Calculated properties

With r²SCAN on r²SCAN+rVV10 geometries, we obtain for one H2 molecule in amorphous GeSe network (at one cell's lowest site, centred 3.42 Å from the nearest atom of the undisturbed glass, closest contact H to Se 3.21 Å) (remark: not checked against measurements; a learned potential made the glass) a solution energy (relative to the free gas, negative if bound) of -0.04 eV. With DLPNO-CCSD(T)/CBS//B3LYP-D4 plus ωB97M-V/SMD solvation, we obtain for water-induced Si–O bond scission of Si(OH)3-OH in aqueous medium (4 further explicit waters, in pure water, associative path) (remark: this method missed its lab check) a reactant-complex free energy at 25 °C, referenced to the free reactants of 14.7 kJ mol⁻¹, a Gibbs free energy of the first intermediate (adduct) relative to the separated reactants at 25 °C of 97.0 kJ mol⁻¹, a Gibbs free energy of the second intermediate (adduct) relative to the separated reactants at 25 °C of 61.4 kJ mol⁻¹, a G_rel of the 3rd TS (Si-O bond-breaking step, T = 25 °C, zero at isolated reactants) of 63.9 kJ mol⁻¹ and a Gibbs free energy change from the separated reactants to the product complex at 25 °C of 14.6 kJ mol⁻¹. Calculations on the (Li_{i}–Mg_{Si}) defect complex in alpha-quartz silica (space group P3221) (net spin 1 μB at charge 0 and 0 μB at charge -1) with HSE06 yield an acceptor level (0/−1) above Ev of 2.00 eV and an acceptor level (0/−1) below Ec of 5.82 eV. With PBEsol on HSE06 geometries, we obtain for the Sc_{Si} defect in beta-silicon nitride (charge 0, spin 1/2, about Cs symmetry, nucleus: Si with 4 N at 1.71 to 1.74 Å, 1.74 Å from the atom with the most spin, the higher in isotropic coupling's size of 2 such) a site spin magnetisation (Voronoi-cell integration) of 0.001 electrons.